{"formula": "Ba₂AgAuAsP", "sg": "Cm", "xc": "r2SCAN meta-GGA", "density of states within about 0.4 eV of the Fermi level [states/eV per atom]": 0.084, "energy of mixing from Ba2Ag2AsP and Ba2Au2AsP in the P-6m2 structure [meV/atom]": 3.833}